Simulation summary

Calculations on Mg at the Zn position (Mg_{Zn}) in rhombohedral GaInO4Zn (space group R3m, No. 160) (1 out of 4) with MACE-MPA-0 (machine-learned potential) yield an energy of substitution of -2.52 eV.

Calculations on Zn at the Al position (Zn_{Al}) in trigonal AlCTaTi (space group P-3m1, No. 164) (1 out of 8) with DFT-PBEsol yield an energy of substitution of 0.71 eV.

With DFT-PBEsol, we obtain for Ge at the Al position (Ge_{Al}) (site 3 of 4) in kyanite (Al2O5Si) (space group P-1, No. 2) (1 out of 8) an energy of substitution of 5.94 eV.

Calculations on Al at the Si position (Al_{Si}) (site 2 of 3) in monoclinic O2Si (space group C2, No. 5) (1 out of 8) with MACE-MPA-0 (machine-learned potential) yield an energy of substitution of 1.49 eV.

With DFT-r2SCAN, we obtain for Ga substituting for Al (site 1 of 2) in CdAl2S4 (space group I-4) (1 in 10) (remark: doubtful: it includes the strain energy of another functional's geometry) an energy of substitution of 1.15 eV.

Calculations on Pt at a substitutional site (Pt_{Ag}) (site 2 of 2) in 4H hexagonal Ag (1 out of 36) with DFT-PBE yield an energy of substitution of 0.08 eV.

With PET-OMat-S (machine-learned potential), we obtain for Cd substituting for In (site 2 of 3) in TlIn3N4 (space group P3m1) (1 in 12) an energy of substitution of 1.75 eV.

With PET-OMAD-S (machine-learned potential), we obtain for Sb at the Ge position (Sb_{Ge}) in rhombohedral GeNi4Si3 (space group R3, No. 146) (1 out of 4) an energy of substitution of 1.54 eV.

Calculations on Ge substituting for Si (site 1 of 2) in Sr3LaSi8 (space group R32) (1 in 16) with r²SCAN+SOC (remark: doubtful: it includes the strain energy of another functional's geometry) yield an energy of substitution of -0.09 eV.

With DFT-PBE, we obtain for As substituting for Ge in WGeSi (space group C2/m) (1 in 12) (remark: doubtful: it includes the strain energy of another functional's geometry) an energy of substitution of 0.29 eV.

With DFT-PBEsol, we obtain for Ti at the Y position (Ti_{Y}) in cubic AuGaScY (space group P-43m, No. 215) (1 out of 8) an energy of substitution of 0.82 eV.

Calculations on Fe at the Al position (Fe_{Al}) in rhombohedral Al2Li3 (space group R-3m, No. 166) (+1% equibiaxial strain in (0001) ∥ cubic {111}, replacing 1 in every 14) with r²SCAN+rVV10 (remark: doubtful: it includes the strain energy of another functional's geometry) yield an energy of substitution of 1.57 eV.